DFT results

| Compound | Symmetry | Case | Functional | Remark | Result |
|---|---|---|---|---|---|
| Mg5S2Te3 | I-4m2 | +1.8% shear strain between [110] and [001] | HSE06 | - | calculated min. direct gap 3.112 eV |
| ScTaO₄ | I4̄m2, tetragonal | -1.5% uniaxial strain along [001] | HSE06 | - | calculated min. direct gap 3.972 eV |
| BaCaMgTe3 | Cmcm | -3% biaxial strain in the (100) plane | HSE06 | - | calculated min. direct gap 2.162 eV |
| Ca₂Y₂AgAuTe₆ | Amm2, orthorhombic | +1% biaxial strain in the (001) plane | HSE06 | - | calculated min. direct gap 1.567 eV |
| MgZn2S2Te | Imm2 | -2.4% uniaxial strain along [100] | GLLB-SC | - | calculated min. direct gap 2.180 eV |
| Al2SbBi | P-4m2 | - | PBEsol | - | calculated min. direct gap 0.513 eV |
| YGa₂AlAs₄ | I4̄2m, tetragonal | - | HSE06 | - | calculated min. direct gap 1.464 eV; Hill-averaged shear modulus GH 20.55 GPa; Hill Young's modulus EH 55.66 GPa; second-order elastic constant C11 84.79 GPa; second-order elastic constant C12 52.39 GPa; second-order elastic constant C13 52.74 GPa |
| Y₂Ge₂O₇ | C2/m, monoclinic | +2% biaxial strain in the (001) plane | r2SCAN | - | calculated min. direct gap 4.610 eV |
| AlB₇N₈ | P3m1, trigonal | - | HSE06 | - | calculated min. direct gap 6.212 eV |
| MgPbF₆ | Fm3̄m, cubic | - | mBEEF | - | calculated min. direct gap 3.601 eV |
| CsGaSe₂ | C2, monoclinic | - | rev-vdW-DF2 | doubtful: it relaxed to a cell whose proportions differ from the given one's by over 8% | calculated min. direct gap 2.192 eV |
| BeHgZnS3 | Imm2 | -1.5% biaxial strain in the (100) plane | HSE06 | - | calculated min. direct gap 2.363 eV |
| LiYS₂ | I4₁/amd, tetragonal | -0.8% biaxial strain in the (001) plane | PBEsol | - | calculated min. direct gap 1.798 eV |
| Be₂AsN₃ | Cmc2₁, orthorhombic | - | r2SCAN | - | calculated min. direct gap 4.437 eV |
| La₂NbAsO₈ | I4̄m2, tetragonal | +1% biaxial strain in the (100) plane | HSE06 | - | calculated min. direct gap 6.010 eV |
| Cu₂InGaS₄ | I4̄, tetragonal | +1.5% uniaxial strain along [110] | HSE06 | - | calculated min. direct gap 1.683 eV; energy relative to the unstrained structure 1.186 meV per atom; uniaxial tensile stress (negative in compression) 1.242 GPa |